Relaxed structures from a DFT study of the reaction In(CH3)2* → InCH3* + CH3* (decomposition of an adsorbed fragment; the group's CH3 moves to a surface Ge atom that is three or more bonds from its site, and its In atom bonds to a surface Ge atom that is two bonds from its site) at the two atoms of one dimer (Ge-In(CH3)2 and Ge-CH3) on otherwise clean Ge(001)-2×1

They can include metastable forms and reference structures, such as a clean host or a free molecule. Learned potentials proposed many of the starting structures, and made any amorphous part.

A slab (C3Ge112H43In), relaxed in r2SCAN+rVV10 with the first 64 atoms held:
159
Lattice="16.001 0 0 0 16.001 0 0 0 25" pbc="T T F"
H 2 0.829 6
H 6 0.829 6
H 10.001 0.829 6
H 14.001 0.829 6
H 2 3.171 6
H 6 3.171 6
H 10.001 3.171 6
H 14.001 3.171 6
H 2 4.829 6
H 6 4.829 6
H 10.001 4.829 6
H 14.001 4.829 6
H 2 7.171 6
H 6 7.171 6
H 10.001 7.171 6
H 14.001 7.171 6
H 2 8.83 6
H 6 8.83 6
H 10.001 8.83 6
H 14.001 8.83 6
H 2 11.172 6
H 6 11.172 6
H 10.001 11.172 6
H 14.001 11.172 6
H 2 12.83 6
H 6 12.83 6
H 10.001 12.83 6
H 14.001 12.83 6
H 2 15.172 6
H 6 15.172 6
H 10.001 15.172 6
H 14.001 15.172 6
Ge 2 2 7
Ge 6 2 7
Ge 10.001 2 7
Ge 14.001 2 7
Ge 2 6 7
Ge 6 6 7
Ge 10.001 6 7
Ge 14.001 6 7
Ge 2 10.001 7
Ge 6 10.001 7
Ge 10.001 10.001 7
Ge 14.001 10.001 7
Ge 2 14.001 7
Ge 6 14.001 7
Ge 10.001 14.001 7
Ge 14.001 14.001 7
Ge 0 2 8.414
Ge 4 2 8.414
Ge 8.001 2 8.414
Ge 12.001 2 8.414
Ge 0 6 8.414
Ge 4 6 8.414
Ge 8.001 6 8.414
Ge 12.001 6 8.414
Ge 0 10.001 8.414
Ge 4 10.001 8.414
Ge 8.001 10.001 8.414
Ge 12.001 10.001 8.414
Ge 0 14.001 8.414
Ge 4 14.001 8.414
Ge 8.001 14.001 8.414
Ge 12.001 14.001 8.414
Ge 15.97 0 9.833
Ge 4.02 4.002 9.834
Ge 7.956 4.002 9.828
Ge 12.007 4.004 9.83
Ge 15.934 4 9.824
Ge 4.054 7.995 9.814
Ge 7.983 7.998 9.813
Ge 12.059 7.991 9.814
Ge 15.984 8 9.826
Ge 4.017 12.005 9.822
Ge 7.956 12.003 9.819
Ge 12.033 12.012 9.81
Ge 15.945 12.004 9.822
Ge 4.056 15.998 9.826
Ge 7.984 15.999 9.823
Ge 12.04 15.996 9.838
Ge 2.023 -0.001 11.144
Ge 1.966 3.997 11.144
Ge 2.031 8 11.144
Ge 10.024 7.976 11.12
Ge 1.974 12 11.145
Ge 9.998 12.03 11.124
Ge 9.973 4.02 11.175
Ge 10.001 15.995 11.173
Ge 14.009 -0.001 11.348
Ge 5.992 4.007 11.337
Ge 13.968 3.995 11.334
Ge 6.018 7.988 11.305
Ge 14.021 7.994 11.324
Ge 5.982 12.005 11.312
Ge 13.982 12.015 11.325
Ge 6.03 15.992 11.327
Ge 10.101 10.002 12.412
Ge 1.995 1.998 12.537
Ge 10.031 2.002 12.529
Ge 1.99 5.999 12.532
Ge 2.02 10 12.537
Ge 1.994 14 12.534
Ge 9.979 6.027 12.555
Ge 10.009 13.993 12.565
Ge 6.009 9.996 12.735
Ge 5.993 1.994 12.781
Ge 13.974 1.999 12.81
Ge 6.008 6.011 12.805
Ge 13.984 6.001 12.793
Ge 14.025 10.004 12.764
Ge 5.997 13.99 12.799
Ge 13.974 13.999 12.817
Ge 8.189 9.999 13.868
Ge 11.914 10.003 14.04
Ge 3.912 1.866 14.132
Ge 11.874 1.914 14.141
Ge 8.1 2.037 14.085
Ge 0.075 2.124 14.127
Ge 0.075 5.865 14.129
Ge 11.873 6.016 14.095
Ge 3.909 6.125 14.12
Ge 3.947 9.866 14.126
Ge 0.098 10.128 14.123
Ge 0.08 13.865 14.13
Ge 3.908 14.127 14.129
Ge 8.1 6.04 14.151
Ge 8.078 13.895 14.173
Ge 11.87 14.08 14.151
Ge 3.011 3.997 14.912
Ge 0.984 7.994 14.91
Ge 3.025 11.99 14.912
Ge 0.978 15.997 14.917
Ge 9.077 15.979 14.978
Ge 11.271 3.983 15.323
Ge 11.259 8.041 15.347
Ge 11.274 11.991 15.303
Ge 8.773 4.017 15.385
Ge 8.745 8.114 15.387
Ge 8.773 11.855 15.425
Ge 11.453 0.002 15.73
Ge 0.622 3.993 15.737
Ge 3.377 7.993 15.729
Ge 0.634 11.993 15.74
Ge 3.372 15.997 15.744
H 11.814 11.929 16.746
H 11.776 4.013 16.781
In 7.654 9.973 16.985
H 13.078 8.061 17.13
H 6.987 3.91 17.204
C 8.076 3.959 17.224
C 11.988 8.078 17.175
H 5.166 10.929 17.465
H 8.47 3.083 17.739
H 11.638 7.208 17.73
H 11.664 8.987 17.68
H 8.386 4.86 17.754
H 5.223 9.241 18.04
C 5.755 10.19 18.012
H 5.934 10.553 19.024

A slab (C3Ge112H41In), relaxed in r2SCAN+rVV10 with the first 64 atoms held:
157
Lattice="16.001 0 0 0 16.001 0 0 0 25" pbc="T T F"
H 2 0.829 6
H 6 0.829 6
H 10.001 0.829 6
H 14.001 0.829 6
H 2 3.171 6
H 6 3.171 6
H 10.001 3.171 6
H 14.001 3.171 6
H 2 4.829 6
H 6 4.829 6
H 10.001 4.829 6
H 14.001 4.829 6
H 2 7.171 6
H 6 7.171 6
H 10.001 7.171 6
H 14.001 7.171 6
H 2 8.83 6
H 6 8.83 6
H 10.001 8.83 6
H 14.001 8.83 6
H 2 11.172 6
H 6 11.172 6
H 10.001 11.172 6
H 14.001 11.172 6
H 2 12.83 6
H 6 12.83 6
H 10.001 12.83 6
H 14.001 12.83 6
H 2 15.172 6
H 6 15.172 6
H 10.001 15.172 6
H 14.001 15.172 6
Ge 2 2 7
Ge 6 2 7
Ge 10.001 2 7
Ge 14.001 2 7
Ge 2 6 7
Ge 6 6 7
Ge 10.001 6 7
Ge 14.001 6 7
Ge 2 10.001 7
Ge 6 10.001 7
Ge 10.001 10.001 7
Ge 14.001 10.001 7
Ge 2 14.001 7
Ge 6 14.001 7
Ge 10.001 14.001 7
Ge 14.001 14.001 7
Ge 0 2 8.414
Ge 4 2 8.414
Ge 8.001 2 8.414
Ge 12.001 2 8.414
Ge 0 6 8.414
Ge 4 6 8.414
Ge 8.001 6 8.414
Ge 12.001 6 8.414
Ge 0 10.001 8.414
Ge 4 10.001 8.414
Ge 8.001 10.001 8.414
Ge 12.001 10.001 8.414
Ge 0 14.001 8.414
Ge 4 14.001 8.414
Ge 8.001 14.001 8.414
Ge 12.001 14.001 8.414
Ge 7.987 -0.001 9.826
Ge 15.972 0 9.831
Ge 4.021 4.002 9.834
Ge 7.955 4.002 9.829
Ge 12.008 4.003 9.831
Ge 15.935 4 9.824
Ge 4.052 7.995 9.812
Ge 7.982 7.997 9.813
Ge 12.057 7.991 9.815
Ge 15.985 8 9.825
Ge 4.018 12.005 9.822
Ge 7.956 12.003 9.82
Ge 12.034 12.013 9.811
Ge 15.946 12.004 9.821
Ge 4.056 15.998 9.824
Ge 12.037 15.996 9.842
Ge 2.024 0 11.143
Ge 1.967 3.998 11.143
Ge 2.03 8 11.144
Ge 10.024 7.974 11.124
Ge 1.975 12.001 11.145
Ge 9.999 12.029 11.124
Ge 9.974 4.021 11.175
Ge 10.004 15.992 11.189
Ge 5.991 4.008 11.339
Ge 13.97 3.996 11.333
Ge 6.014 7.988 11.301
Ge 14.022 7.996 11.322
Ge 5.982 12.006 11.314
Ge 13.984 12.014 11.324
Ge 6.028 15.992 11.324
Ge 14.011 15.999 11.346
Ge 10.097 10.005 12.414
Ge 1.996 1.998 12.536
Ge 10.022 2.014 12.542
Ge 1.992 5.999 12.531
Ge 2.02 10 12.537
Ge 1.995 14.001 12.533
Ge 9.97 6.02 12.56
Ge 10 13.978 12.582
Ge 6.007 9.992 12.733
Ge 5.99 1.992 12.779
Ge 13.98 2 12.808
Ge 6.005 6.014 12.804
Ge 13.988 6.003 12.79
Ge 14.027 10.004 12.763
Ge 5.995 13.994 12.799
Ge 13.981 13.999 12.815
Ge 8.183 9.993 13.869
Ge 11.922 10.01 14.041
Ge 3.912 1.866 14.132
Ge 11.888 1.921 14.143
Ge 8.087 2.039 14.097
Ge 0.079 2.124 14.126
Ge 0.077 5.865 14.128
Ge 11.882 6.014 14.094
Ge 3.908 6.125 14.121
Ge 3.947 9.866 14.125
Ge 0.099 10.127 14.123
Ge 0.084 13.865 14.131
Ge 3.907 14.128 14.127
Ge 8.092 6.045 14.157
Ge 8.063 13.894 14.189
Ge 11.885 14.078 14.155
Ge 3.012 3.997 14.913
Ge 0.985 7.994 14.909
Ge 3.028 11.99 14.911
Ge 0.981 15.997 14.917
Ge 9.076 15.981 14.968
Ge 11.279 3.988 15.344
Ge 11.26 8.043 15.335
Ge 11.282 11.992 15.328
Ge 8.766 4.022 15.393
Ge 8.747 8.114 15.39
Ge 8.773 11.849 15.427
Ge 11.45 0.004 15.714
Ge 0.622 3.993 15.738
Ge 3.378 7.994 15.729
Ge 0.639 11.993 15.741
Ge 3.375 15.996 15.744
In 7.654 9.969 16.989
H 13.085 8.051 17.111
H 6.952 3.916 17.18
C 8.04 3.969 17.22
C 11.996 8.078 17.16
H 5.149 10.865 17.504
H 8.427 3.097 17.746
H 11.64 7.214 17.72
H 11.681 8.994 17.66
H 8.338 4.873 17.752
C 5.77 10.151 18.048
H 5.265 9.189 18.102
H 5.961 10.534 19.051
